First-principles data

Calculations on orthorhombic scandium orthoniobate (No. 36) (+2.4% biaxial (001) strain at constant perpendicular cell length) with DFT-PBEsol (remark: without LO-TO splitting) yield an ω_max(Γ) of 918 1/cm.
Calculations on GdGa3O6 (R3) (+2.4% uniaxial strain along [0001]) with DFT-PBEsol yield a largest local spin magnetic moment μ_spin of 6.832 μ_B, a strain energy Es of 3.669 meV per atom and a σ (uniaxial, tension positive) of 4.585 GPa.
Calculations on orthorhombic ordered Ta₀.₂₅Nb₀.₇₅As₀.₂₅Sb₀.₇₅ (No. 25) with OFR2 yield an E_form of -0.27 eV per atom.
Calculations on orthorhombic ordered WSi₀.₇₅Ge₁.₂₅ (No. 44) with DFT-HSE06 yield a theoretical energy gap of 0.00 eV.
Calculations on B19 VPt (+3% strain applied along the [001] axis) with DFT-r2SCAN yield a maximum distance from Pt to its first-shell neighbors of 2.861 angstrom and a mean ε_trans of -0.732 %.
Calculations on rhombohedral ordered Sc₀.₅Al₀.₅N (No. 166) (strained +6.75% in shear between [11̄00] and [112̄0]) with DD-r²SCANH yield a theoretical energy gap of 1.80 eV.
Calculations on rhombohedral magnesium cadmium zinc oxide MgCd₂Zn₃O₆ (No. 146) with DFT (LDA) (remark: doubtful: it includes the strain energy of another functional's geometry) yield an E_form of -1.73 eV per atom.
With DFT-PBEsol, we obtain for monoclinic vanadium tantalum carbide VTaC (No. 11) an E_form of -0.54 eV per atom.